Simulation summary

tetragonal strontium titanium oxide (I4/mcm), osmium at the titanium position (Os_Ti), total magnetic moment 2 μB for q = +2 and 3 μB for q = +1 by HSE06 (remark: depends on the cell's size; may include a distortion of the host itself; such values missed their lab check) → emission width at 0 K (electron capture at charge +2) 0.56 eV
4H-SiC (P63mc), vacancy of Si next to interstitial O, on the hexagonal site of Si, net spin 0 μB at charge 0 and 1 μB at charge -1 by r2SCAN (remark: the same atoms are lower as another defect; the spin is unsure; may be a broken-symmetry spin state; such values missed their lab check) → emission width at 0 K (electron capture at charge 0) 0.28 eV, emission width at 0 K (hole capture at charge -1) 0.39 eV
diamond cubic silicon (Fd-3m), pair made of a platinum substitutional and interstitial carbon (Pt_Si–C_i), net magnetization 1 μB (q = +1), 0 μB (q = 0), metastable geometry for q = 0 by HISS (remark: the same atoms are lower as another defect; a lower electronic state was found; such values missed their lab check) → emission width at 0 K (electron capture at charge +1) 0.13 eV, emission width at 0 K (hole capture at charge 0) 0.14 eV
baddeleyite-type hafnium dioxide, pair made of indium at the hafnium position and interstitial hydrogen (In_Hf–H_i), net magnetization 1 μB (q = -1), 0 μB (q = -2), metastable geometry for q = -2 by r2SCAN (remark: one charge is never the lowest (negative U); the pair isn't bound at some charges; one charge would lose its carrier to a band; the host also self-traps holes; such values missed their lab check) → emission width at 0 K (hole capture at charge -2) 0.44 eV
zinc-blende gallium(III) arsenide (F-43m), antisite gallium on the arsenic sublattice (Ga_As), total magnetic moment 1 μB for q = -1 and 0 μB for q = -2 by HSE06 (remark: such values missed their lab check) → emission width at 0 K (electron capture at charge -1) 0.17 eV, emission width at 0 K (hole capture at charge -2) 0.13 eV
baddeleyite (zirconium oxide), native zirconium interstitial (Zr_i), total magnetic moment 0 μB for q = +2 and 1 μB for q = +1 by HISS (remark: a lower electronic state was found; such values missed their lab check) → emission width at 0 K (electron capture at charge +2) 0.47 eV
β-gallia, sulfur at the oxygen position (S_O), O sublattice position coordinated by 3 Ga atoms, mean separation 1.91 Å, total spin magnetization 1 μB (charge state +1), 0 μB (charge state 0) by HISS (remark: one charge is never the lowest (negative U); such values missed their lab check) → emission width at 0 K (electron capture at charge +1) 0.52 eV
hexagonal La2O3 (P-3m1), vanadium (V, which isn't a vacancy) on La's site, net spin 1 μB at charge +1 and 2 μB at charge 0 by DD-r2SCAN (remark: such values missed their lab check) → emission width at 0 K (electron capture at charge +1) 0.61 eV
boron nitride (F-43m), boron vacancy (V_B), net magnetization 2 μB (q = +1), 3 μB (q = 0), metastable geometry for q = +1 by HSE06 (remark: may be a broken-symmetry spin state; such values missed their lab check) → emission width at 0 K (electron capture at charge +1) 0.47 eV
cubic yttrium(III) oxide, nickel at the yttrium position (Ni_Y), Y site, CN = 6 (O), d_avg = 2.28 Å, M = 1 μB (q = +2), 0 μB (q = +1), metastable at q = +2 by HISS (remark: the same atoms are lower as another defect; such values missed their lab check) → emission width at 0 K (electron capture at charge +2) 0.53 eV
anatase titania, chromium at the titanium position (Cr_Ti), total magnetic moment 2 μB for q = 0 and 3 μB for q = -1 by HISS (remark: such values missed their lab check) → emission width at 0 K (electron capture at charge 0) 0.69 eV
bixbyite indium sesquioxide, pair made of gallium at the indium position and an indium vacancy (Ga_In–V_In), at In sites with 6 O neighbors (average 2.18 Å) and 6 O neighbors (average 2.19 Å), spin moment 1 μB in the -2 charge state and 0 μB in the -3 charge state, with the -2 charge state in a metastable structure by DD-r2SCAN (remark: one charge is never the lowest (negative U); the host also self-traps holes; such values missed their lab check) → emission width at 0 K (hole capture at charge -3) 0.44 eV
Si2N2O (Cmc21), Fe on Si's site, net spin 5 μB at charge -1 and 4 μB at charge -2 by DD-r2SCAN (remark: such values missed their lab check) → emission width at 0 K (electron capture at charge -1) 0.56 eV, emission width at 0 K (hole capture at charge -2) 0.58 eV
ordered Hf0.5Zr0.5O2 (Pc), pair made of yttrium at the zirconium position and an oxygen vacancy (Y_Zr–V_O), at an O site coordinated by 1 Hf and 2 Zr (mean distance 2.11 Å), magnetic moment 0 μB in charge state +1 and 1 μB in charge state 0 by HISS (remark: such values missed their lab check) → emission width at 0 K (electron capture at charge +1) 0.53 eV
wurtzite zinc(II) oxide (P63mc), pair made of indium at the zinc position and interstitial hydrogen (In_Zn–H_i), net magnetization 1 μB (q = +1), 0 μB (q = 0), metastable geometry for q = 0 by HSE06 (remark: one charge is never the lowest (negative U); the pair isn't bound at some charges; such values missed their lab check) → emission width at 0 K (hole capture at charge 0) 0.40 eV
w-aluminum nitride, pair made of zinc at the aluminum position and interstitial hydrogen (Zn_Al–H_i), total magnetic moment 1 μB for q = -1 and 0 μB for q = -2 by HISS (remark: one charge is never the lowest (negative U); the pair isn't bound at some charges; such values missed their lab check) → emission width at 0 K (electron capture at charge -1) 0.85 eV, emission width at 0 K (hole capture at charge -2) 0.68 eV
zinc-blende gallium(III) phosphide, palladium at the gallium position (Pd_Ga), total magnetic moment 2 μB for q = +1 and 3 μB for q = 0 by r2SCAN (remark: the spin is unsure; such values missed their lab check) → emission width at 0 K (electron capture at charge +1) 0.11 eV
periclase (magnesia), carbon at the oxygen position (C_O), total magnetic moment 1 μB for q = +5 and 0 μB for q = +4 by HSE06 (remark: it has rearranged away from the named sites; one charge is never the lowest (negative U); an unsure charge correction; such values missed their lab check) → emission width at 0 K (electron capture at charge +5) 0.86 eV
zinc-blende Si0.5Ge0.5, silver at the silicon position (Ag_Si), chemically ordered alloy, total spin moment of 1 μ_B in the 0 charge state and 2 μ_B in the -1 charge state by HISS (remark: the spin is unsure; such values missed their lab check) → emission width at 0 K (electron capture at charge 0) 0.10 eV, emission width at 0 K (hole capture at charge -1) 0.08 eV
zinc-blende ZnSe (F-43m), germanium at the zinc position (Ge_Zn), total magnetic moment 1 μB for q = +1 and 0 μB for q = 0 by r2SCAN (remark: such values missed their lab check) → emission width at 0 K (electron capture at charge +1) 0.22 eV, emission width at 0 K (hole capture at charge 0) 0.19 eV
alpha-Al2O3 (R-3c), Mg on Al's site next to a vacancy of O, net spin 1 μB at charge 0 and 0 μB at charge -1 by HSE06 (remark: such values missed their lab check) → emission width at 0 K (electron capture at charge 0) 0.77 eV, emission width at 0 K (hole capture at charge -1) 0.80 eV
ZB indium(III) phosphide, manganese at the indium position (Mn_In), total magnetic moment 4 μB for q = 0 and 5 μB for q = -1 by r2SCAN (remark: depends on the cell's size; such values missed their lab check) → emission width at 0 K (electron capture at charge 0) 0.11 eV, emission width at 0 K (hole capture at charge -1) 0.09 eV
diamond-cubic germanium (Fd-3m), pair made of a nitrogen substitutional and a tin substitutional (N_Ge–Sn_Ge), total magnetic moment 0 μB for q = +1 and 1 μB for q = 0 by r2SCAN (remark: depends on the cell's size; such values missed their lab check) → emission width at 0 K (electron capture at charge +1) 0.05 eV, emission width at 0 K (hole capture at charge 0) 0.05 eV
C (Fd-3m), Be on C's site next to a vacancy of C, net spin 1 μB at charge -1 and 2 μB at charge -2 by r2SCAN (remark: such values missed their lab check) → emission width at 0 K (electron capture at charge -1) 0.18 eV